First-principles data

r²SCAN on r²SCAN+rVV10 geometries predicts that reacted CF3 (split into CF2 (on Ta) and F (on Ta)) on uncovered, distorted (100) face of TaN in its cubic phase (coverage 0.65 per nm²) (remark: the thin slab distorts; the surface is metastable, as it has a lower form; other products may be lower) has an electron work function (EWF) with adsorbate of 4.19 eV.